First-principles data

a-InGaZnO (In:Ga:Zn = 1:3:6), O atom (bonded to 2 Ga and 2 Zn; to 1 Ga and 2 Zn without the defect; 2.64 Å from the defect) at interstitial H (charge -1; as H on metal; nearest metals Zn at 1.6 Å, Zn at 1.8 Å, Ga at 2.5 Å, Zn at 3.1 Å and Zn at 3.3 Å) by DFT (r2SCAN) (remark: not checked against measurements; a learned potential made the glass; usually not the lowest form at this charge; without the cell's charged background, about 0.2 eV higher per unit of positive charge; with the core hole its sign may differ) -> initial-state O 1s core-level binding energy shift relative to the O average in the defect-free film -0.10 eV, O 1s binding energy shift without final-state effects, relative to the same atom in the absence of the defect 0.33 eV
a-InGaZnO (In:Ga:Zn = 2:1:2), O atom (bonded to 2 In and 1 Zn; 3.30 Å from the defect) at an O vacancy holding two H (charge 0; as two H on metals; the missing O was bonded to 1 In, 1 Ga and 1 Zn; nearest metals Ga at 1.7 Å, Zn at 2.1 Å, In at 2.2 Å, Zn at 3.4 Å and Ga at 3.5 Å) by DFT (r2SCAN) (remark: not checked against measurements; a learned potential made the glass; with the core hole its sign may differ) -> initial-state O 1s core-level binding energy shift relative to the O average in the defect-free film -0.60 eV, O 1s binding energy shift without final-state effects, relative to the same atom in the absence of the defect 0.04 eV
amorphous indium zinc oxide with an atomic In:Zn ratio of 5:1, O atom (of a hydroxyl; neighbours In at 2.13 Å (which has 6 O), In at 2.29 Å (5 O), In at 2.36 Å (6 O); H at 0.968 Å; 0.97 Å from the defect) at interstitial H (charge +1; as a hydroxyl; nearest metals In at 2.5 Å, In at 2.6 Å, In at 2.7 Å, In at 2.8 Å and In at 3.2 Å) by DFT (r2SCAN) (remark: not checked against measurements; a learned potential made the glass; without the cell's charged background, about 0.2 eV higher per unit of positive charge; with the core hole its sign may differ) -> initial-state O 1s core-level binding energy shift relative to the O average in the defect-free film 0.70 eV, O 1s binding energy shift without final-state effects, relative to the same atom in the absence of the defect 0.94 eV
amorphous In-Zn oxide (In:Zn = 1:2), O atom (bonded to 2 In and 3 Zn; 3.96 Å from the defect) at an O vacancy (charge 0; the missing O was bonded to 2 In and 1 Zn; nearest metals Zn at 1.6 Å, In at 1.7 Å, In at 1.8 Å, In at 3.3 Å and Zn at 3.6 Å) by DFT (r2SCAN) (remark: not checked against measurements; a learned potential made the glass; with the core hole its sign may differ) -> initial-state O 1s core-level binding energy shift relative to the O average in the defect-free film -0.10 eV, O 1s binding energy shift without final-state effects, relative to the same atom in the absence of the defect 0.01 eV
amorphous In-Ga-Zn oxide (In:Ga:Zn = 3:1:1), O atom (bonded to 3 In and 1 Zn; 3.25 Å from the defect) at an O vacancy with one H 3.9 Å away (charge -1; as H on metal; the missing O was bonded to 2 In and 1 Zn; the metals nearest to the vacant site are Ga at 1.1 Å, Zn at 1.8 Å, Zn at 2.0 Å, In at 3.3 Å and Zn at 3.4 Å) by DFT (r2SCAN) (remark: not checked against measurements; a learned potential made the glass; it may ionize in a larger cell; metals trap two of the electrons, and in HSE06 such forms are almost never as stable as charge +1; without the cell's charged background, about 0.2 eV higher per unit of positive charge; with the core hole its sign may differ) -> initial-state O 1s core-level binding energy shift relative to the O average in the defect-free film 0.41 eV, O 1s binding energy shift without final-state effects, relative to the same atom in the absence of the defect 0.04 eV
amorphous indium gallium oxide with an atomic In:Ga ratio of 2:1, O atom (bonded to 4 In; 2.96 Å from the defect) at an O vacancy holding two H (charge +2; as one H on metal and a hydroxyl; the missing O was bonded to 1 In and 2 Ga; nearest metals Ga at 2.0 Å, Ga at 2.1 Å, In at 2.4 Å, In at 3.0 Å and Ga at 3.7 Å) by DFT (r2SCAN) (remark: not checked against measurements; a learned potential made the glass; without the cell's charged background, about 0.2 eV higher per unit of positive charge; with the core hole its sign may differ) -> initial-state O 1s core-level binding energy shift relative to the O average in the defect-free film 0.12 eV, O 1s binding energy shift without final-state effects, relative to the same atom in the absence of the defect 0.14 eV
a-InGaZnO (In:Ga:Zn = 1:1:4), O atom (bonded to 1 In, 1 Ga and 1 Zn; to 1 In, 2 Ga and 1 Zn without the defect; 2.76 Å from the defect) at an O vacancy (charge +2; the missing O was bonded to 1 In and 2 Zn; nearest metals Zn at 1.9 Å, Zn at 2.2 Å, Zn at 2.6 Å, In at 3.0 Å and In at 3.4 Å) by DFT (r2SCAN) (remark: not checked against measurements; a learned potential made the glass; without the cell's charged background, about 0.2 eV higher per unit of positive charge; with the core hole its sign may differ) -> initial-state O 1s core-level binding energy shift relative to the O average in the defect-free film -0.09 eV, O 1s binding energy shift without final-state effects, relative to the same atom in the absence of the defect -0.35 eV
amorphous In-Ga-Zn oxide (In:Ga:Zn = 5:1:6), O atom (bonded to 4 In and 1 Zn; to 3 In and 1 Zn without the defect; 2.56 Å from the defect) at an O vacancy holding one H (charge +1; as H on metal; the missing O was bonded to 2 In and 2 Zn; nearest metals In at 1.8 Å, In at 2.1 Å, Zn at 2.4 Å, Zn at 2.7 Å and Zn at 2.9 Å) by DFT (r2SCAN) (remark: not checked against measurements; a learned potential made the glass; includes a lasting rearrangement of the glass; without the cell's charged background, about 0.2 eV higher per unit of positive charge; with the core hole its sign may differ) -> initial-state O 1s core-level binding energy shift relative to the O average in the defect-free film -0.11 eV, O 1s binding energy shift without final-state effects, relative to the same atom in the absence of the defect 0.33 eV
a-InGaZnO (In:Ga:Zn = 3:1:2), O atom (bonded to 3 In and 1 Zn; 3.32 Å from the defect) at interstitial H (charge -1; as H on metal; nearest metals Zn at 1.6 Å, Zn at 1.8 Å, Zn at 3.0 Å, Zn at 3.6 Å and Ga at 3.7 Å) by DFT (r2SCAN) (remark: not checked against measurements; a learned potential made the glass; usually not the lowest form at this charge; includes a lasting rearrangement of the glass; without the cell's charged background, about 0.2 eV higher per unit of positive charge; with the core hole its sign may differ) -> initial-state O 1s core-level binding energy shift relative to the O average in the defect-free film -0.22 eV, O 1s binding energy shift without final-state effects, relative to the same atom in the absence of the defect 0.15 eV
amorphous indium gallium oxide with an atomic In:Ga ratio of 1:2, O atom (bonded to 1 In and 2 Ga; 2.64 Å from the defect) at an O vacancy (charge +2; the missing O was bonded to 1 In and 2 Ga; nearest metals Ga at 1.7 Å, Ga at 2.0 Å, In at 2.5 Å, Ga at 3.0 Å and Ga at 3.0 Å) by DFT (r2SCAN) (remark: not checked against measurements; a learned potential made the glass; without the cell's charged background, about 0.2 eV higher per unit of positive charge; with the core hole its sign may differ) -> initial-state O 1s core-level binding energy shift relative to the O average in the defect-free film 0.14 eV, O 1s binding energy shift without final-state effects, relative to the same atom in the absence of the defect 0.19 eV
bilayer of a-Al<sub>2</sub>O<sub>3</sub> on top of a-InGaZnO<sub>4</sub>, model's only O atom bonded to two Al and two Ga in the amorphous Al2O3 in a stack by PBEsol on HSE06 geometries (remark: atoms' shifts narrowly missed their lab check; one small model of the interface) -> O 1s ΔBE (initial state) vs. the a-Al<sub>2</sub>O<sub>3</sub> interior average 1.20 eV
amorphous InGaZnO<sub>4</sub> quenched at 270 K/ps, O atom (bonded to 1 In, 1 Ga and 2 Zn; 3.17 Å from the defect) at interstitial H (charge -1; as a hydroxyl; nearest metals In at 2.4 Å, In at 2.6 Å, Zn at 2.6 Å, Zn at 2.8 Å and Ga at 2.9 Å) by DFT (r2SCAN) (remark: not checked against measurements; a learned potential made the glass; it may ionize in a larger cell; metals trap two of the electrons, and in HSE06 such forms are almost never as stable as charge +1; includes a lasting rearrangement of the glass; without the cell's charged background, about 0.2 eV higher per unit of positive charge; with the core hole its sign may differ) -> initial-state O 1s core-level binding energy shift relative to the O average in the defect-free film 0.25 eV, O 1s binding energy shift without final-state effects, relative to the same atom in the absence of the defect -0.11 eV
amorphous gallium zinc oxide with an atomic Ga:Zn ratio of 5:1, O atom (bonded to 1 Ga and 2 Zn; 2.89 Å from the defect) at an O vacancy holding two H (charge 0; as two H on metals; the missing O was bonded to 3 Ga; nearest metals Ga at 1.7 Å, Ga at 1.9 Å, Ga at 2.0 Å, Ga at 3.2 Å and Zn at 3.2 Å) by DFT (r2SCAN) (remark: not checked against measurements; a learned potential made the glass; includes a lasting rearrangement of the glass; with the core hole its sign may differ) -> initial-state O 1s core-level binding energy shift relative to the O average in the defect-free film -0.57 eV, O 1s binding energy shift without final-state effects, relative to the same atom in the absence of the defect -0.14 eV
a-InGaZnO (In:Ga:Zn = 1:1:2), O atom (bonded to 1 In and 2 Zn; 3.54 Å from the defect) at interstitial H (charge -1; as a hydroxyl; nearest metals Ga at 2.3 Å, Zn at 2.5 Å, Ga at 2.5 Å, Ga at 2.8 Å and Zn at 3.0 Å) by DFT (r2SCAN) (remark: not checked against measurements; a learned potential made the glass; metals trap two of the electrons, and in HSE06 such forms are almost never as stable as charge +1; includes a lasting rearrangement of the glass; without the cell's charged background, about 0.2 eV higher per unit of positive charge; with the core hole its sign may differ) -> initial-state O 1s core-level binding energy shift relative to the O average in the defect-free film -0.78 eV, O 1s binding energy shift without final-state effects, relative to the same atom in the absence of the defect -0.17 eV
a-InGaZnO (In:Ga:Zn = 2:3:1), O atom (bonded to 3 In and 1 Zn; 3.37 Å from the defect) at an O vacancy holding two H (charge 0; as two H on metals; the missing O was bonded to 1 In and 2 Ga; nearest metals In at 1.9 Å, Ga at 2.0 Å, Ga at 2.5 Å, Ga at 3.2 Å and Ga at 3.6 Å) by DFT (r2SCAN) (remark: not checked against measurements; a learned potential made the glass; includes a lasting rearrangement of the glass; with the core hole its sign may differ) -> initial-state O 1s core-level binding energy shift relative to the O average in the defect-free film 0.01 eV, O 1s binding energy shift without final-state effects, relative to the same atom in the absence of the defect -0.06 eV
a-InGaZnO (In:Ga:Zn = 10:1:1), O atom (bonded to 3 In and 1 Ga; 3.02 Å from the defect) at an O vacancy (charge 0; the missing O was bonded to 2 In, 1 Ga and 1 Zn; nearest metals In at 1.4 Å, Ga at 1.7 Å, In at 2.5 Å, Zn at 2.6 Å and In at 3.5 Å) by DFT (r2SCAN) (remark: not checked against measurements; a learned potential made the glass; with the core hole its sign may differ) -> initial-state O 1s core-level binding energy shift relative to the O average in the defect-free film 0.42 eV, O 1s binding energy shift without final-state effects, relative to the same atom in the absence of the defect -0.06 eV